Calculated properties

Formula, Symmetry, System, Method, Remark, Result
SrAg2Al, R3m, on the lattice of SrAg2Zn, vdW-DF-cx, -, density of states within about 0.2 eV of the Fermi level 0.561 states/eV per atom; mean Fermi velocity 6.167 10⁵ m/s
SrCdO2, R-3m, -, vdW-DF-cx, -, electron effective mass 0.26 m_e
AlGa2P2Sb, Cm, -1% equibiaxial strain in (100), GGA-PBEsol, doubtful, static dielectric constant 14
TiSi4C5, P3m1, -, optB88-vdW, -, formation energy -0.2 eV/atom
LaCrSi2, Cmcm, -, DFT-LDA, not the ground state, density of states within about 0.2 eV of the Fermi level 0.929 states/eV per atom; spin polarisation near the Fermi level 26.83 %; largest spin moment on one atom 1.347 μB
ZnAlAsS, R3m, +1% equibiaxial strain in (10-10), r2SCAN meta-GGA, -, lattice constant c 19.26 Å; density 3.840 g/cm³; mean distance to the nearest neighbour 2.368 Å; shortest distance from Al to its first shell of neighbours 2.320 Å; longest distance from Al to its first shell of neighbours 2.423 Å; strain normal to the (10-10) plane -0.682 %
glaserite-type Cs3NaMo2O8, -, -, MGGAC, doubtful, electron effective mass 4.65 m_e
Zr2SnPtSe8, P3m1, -, DFT-LDA, doubtful: the gap is so narrow that the bands may be crossed or inverted, calculated band gap 0.1 eV